Computed values

crystal	symmetry	case	functional	²⁷Al nuclear quadrupole coupling constant (NQCC) [MHz]	EFG asymmetry parameter η	net spin within the atom's Voronoi cell [electrons]	integrated s spin density inside the atomic PAW sphere [electrons]	l = 1 component of the spin population in the atom's PAW sphere [electrons]	Nd↑ − Nd↓ in the atom's PAW sphere [electrons]
alpha-aluminium oxide	-	C substituting for Al complexed with C substituting for Al (CAl–CAl), charge +3, spin 1/2, about C1 symmetry, nucleus: Al with 5 O at 1.82 to 1.99 Å, 1.99 Å from the atom with the most spin	HSE	8.09	0.83	-0.006	-0.002	-0.003	-0.002
wurtzite AlN	P63mc	Ca on Al's site next to Si on Al's site, charge +1, spin 1/2, about C1 symmetry, nucleus: Al with 4 N at 1.86 to 1.90 Å, 1.9 Å from the atom with the most spin, the lower in isotropic coupling's size of 2 such	HSE	6.50	0.66	-0.004	-0.003	-0.006	0.003